Calculated properties

1. a-InGaZnO4 at a low density of 5.24 g/cm³, In atom (neighbours O at 2.12, 2.13, 2.20, 2.22, 2.24 and 2.40 Å; nearest metal Zn at 3.06 Å; 4.86 Å from the defect) at an O vacancy (charge +1; the missing O was bonded to 2 In and 1 Zn; nearest metals In at 2.0 Å, In at 2.0 Å, Zn at 2.2 Å, Zn at 3.1 Å and Ga at 3.1 Å): LAK on r2SCAN geometries (remark: a learned potential made the glass; this form is never the stable one in HSE06) local s spin magnetization inside the PAW sphere 0.003 electrons, p contribution to the atom's net spin in its projector augmented-wave (PAW) sphere 0.001 electrons, d-orbital spin population in the atom's PAW sphere 0.000 electrons